DFT results

[TM] Al4CO4 (Cmc21), Nb substituting for Al (site 3 of 3), 12.5% Nb: total spin moment per cell = 1.999 μB
[AM05+U] Na2UO4 (#55), N_O (5-fold site), 12.5% N doping (remark: doubtful): total spin moment per cell = 1 μB
[HSE06 hybrid DFT] BaTiN2 (#129), neutral V_N (4-fold site), 32-site supercell (remark: doubtful): total spin moment per cell = 0.500 μB, maximum spin magnetic moment on a single atom = 0.050 μB
[HISS] rock-salt ScN, Re_Sc, 6.25% Re doping: total spin moment per cell = 2 μB, maximum spin magnetic moment on a single atom = 1.502 μB
[DFT-LDA] MgCd5S2Se4 (#146), As_Se (next to 3 Cd and 1 Mg), substituted fraction x = 1/8 (remark: doubtful: the moment doesn't fit the electron count, so bands are partly filled on this k-mesh): total spin moment per cell = 0.778 μB, maximum spin magnetic moment on a single atom = 0.370 μB
[GGA-PBEsol] orthorhombic AgCNS (#58), Pb_Ag, substituted fraction x = 1/8: total spin moment per cell = 1 μB, maximum spin magnetic moment on a single atom = 0.134 μB
[r2SCAN meta-GGA] Li2MgCoF6 (#146), neutral V_F (site 1 of 2), 40-site supercell: total spin moment per cell = 11 μB
[HSE06 hybrid DFT] NiTa2O6 (#136), Ca_Ta, substituted fraction x = 1/8: total spin moment per cell = 5 μB, maximum spin magnetic moment on a single atom = 1.551 μB
[DFT-LDA] Cs2CaSe2 (#15), P_Se, substituted fraction x = 1/12: total spin moment per cell = 1 μB, maximum spin magnetic moment on a single atom = 0.810 μB
[HLE16] RaMnTeO6 (#149), neutral Ar_i, 27-site supercell: total spin moment per cell = 9.002 μB, maximum spin magnetic moment on a single atom = 3.425 μB
[r2SCAN+D3(BJ)] CdI2-type NiO2, Na_Ni, substituted fraction x = 1/9: total spin moment per cell = 3 μB, maximum spin magnetic moment on a single atom = 0.426 μB
[rVV10] As2S5 (#15), Sn_As, substituted fraction x = 1/8: total spin moment per cell = 1 μB, maximum spin magnetic moment on a single atom = 0.199 μB